First-principles data

At the r2SCAN+rVV10 level, TaGe2 in I4/mmm (element: Ta) shows an electric field gradient V$_{zz}$ at the Ta site of 3.95 10²¹ V/m², a Ta quadrupolar asymmetry parameter η$_{Q}$ of 0.00, a ¹⁸¹Ta NQCC of 302.83 MHz and a highest nuclear quadrupole resonance (NQR) frequency of ¹⁸¹Ta of 64.89 MHz.
At the r2SCAN+rVV10 level, TaCo$_{2}$Si$_{2}$ in I4/mmm shows an electric field gradient V$_{zz}$ at the Ta site of -3.91 10²¹ V/m², a Ta quadrupolar asymmetry parameter η$_{Q}$ of 0.00, a highest nuclear quadrupole resonance (NQR) frequency of ¹⁸¹Ta of 64.20 MHz and a ¹⁸¹Ta NQCC of 299.60 MHz.